Q: What does DFT-LDA give for AlGaP2O8 [C2] (1 + 1 superlattice)?
A: The hole mass (harmonic mean over directions) is 3.008 m_e.

Q: What does GGA-PBE give for otavite (CdCO3)?
A: The hole mass (harmonic mean over directions) is 1.681 m_e.

Q: What does GGA-PBEsol give for ordered Ge0.5Sn0.25Si0.25O2 [P1] ((1,1) superlattice) (remark: doubtful)?
A: The hole mass (harmonic mean over directions) is 3.337 m_e.

Q: What does DFT-LDA give for B4AsPSb2 [R3m] ((1,1) superlattice)?
A: The hole mass (harmonic mean over directions) is 0.241 m_e.

Q: What does DFT-LDA give for NaAgTe [P4/nmm] (remark: doubtful: the gap is so narrow that the bands may be inverted)?
A: The hole mass (harmonic mean over directions) is 0.120 m_e.

Task: estimate the PBE+D3 result for In3GaAl2As6 [P-4m2].
Answer: hole mass (harmonic mean over directions) 0.080 m_e

Task: estimate the GGA-PBE result for ordered K0.5Li0.5NbO3 [R3] (remark: doubtful).
Answer: hole mass (harmonic mean over directions) 2.336 m_e

Q: What does r2SCAN+D3(BJ) give for HfCl4 [P2/c] (remark: doubtful)?
A: The hole mass (harmonic mean over directions) is 1.719 m_e.

Task: estimate the DFT-LDA result for In2GaAlP4 [Pmm2].
Answer: hole mass (harmonic mean over directions) 0.206 m_e

Q: What does rev-vdW-DF2 give for ordered MoSe0.25Te1.75 [Pm] (remark: doubtful)?
A: The hole mass (harmonic mean over directions) is 2.038 m_e.

Q: What does GGA-PBE give for AlGaInScO6 [R3] ((2,2) superlattice) (remark: doubtful)?
A: The hole mass (harmonic mean over directions) is 5.369 m_e.

Q: What does r²SCAN give for ZrTiSi2N4O2 [P1] (1 + 1 superlattice)?
A: The hole mass (harmonic mean over directions) is 2.078 m_e.

Task: estimate the GGA-PBEsol result for Mg3AsP [P-42m] (2 + 2 superlattice).
Answer: hole mass (harmonic mean over directions) 0.598 m_e

Task: estimate the GGA-PBE result for cubic AlLaO3 (remark: doubtful).
Answer: hole mass (harmonic mean over directions) 0.897 m_e

Task: estimate the GGA-PBEsol result for SnTiZrHfO8 [C222] ((2,2) superlattice) (remark: doubtful).
Answer: hole mass (harmonic mean over directions) 4.275 m_e

Q: What does GGA-PBEsol give for NbNaO3 [Amm2] (remark: doubtful)?
A: The hole mass (harmonic mean over directions) is 1.601 m_e.

Task: estimate the PBE+rVV10L result for Al2AsPS4Se4 [P2] (1 + 1 superlattice).
Answer: hole mass (harmonic mean over directions) 0.876 m_e

Q: What does DFT-LDA give for ordered Sn0.25Ge0.75S0.5Te0.25Se0.25 [Pm] ((2,2) superlattice) (remark: doubtful: the gap is so narrow that the bands may be inverted)?
A: The hole mass (harmonic mean over directions) is 0.455 m_e.

Q: What does GGA-PBEsol give for ordered Mg0.5Zn0.25Cd0.25Te [P-4m2] ((2,2) superlattice)?
A: The hole mass (harmonic mean over directions) is 0.283 m_e.

Task: estimate the GGA-PBE result for Ag2ScLaO4 [P2/m] ((1,1) superlattice) (remark: doubtful).
Answer: hole mass (harmonic mean over directions) 0.931 m_e

Q: What does GGA-PBEsol give for SnZrS3Te [P1] ((1,1) superlattice)?
A: The hole mass (harmonic mean over directions) is 1.169 m_e.

Task: estimate the GGA-PBE result for SiGeN2O [Cm] (1 + 1 superlattice) (remark: doubtful).
Answer: hole mass (harmonic mean over directions) 2.950 m_e

Q: What does DFT-LDA give for CuPt-ordered Ga0.5Al0.5As?
A: The hole mass (harmonic mean over directions) is 0.219 m_e.

Task: estimate the GGA-PBEsol result for hexagonal GaInO3 [P63/mmc].
Answer: hole mass (harmonic mean over directions) 1.570 m_e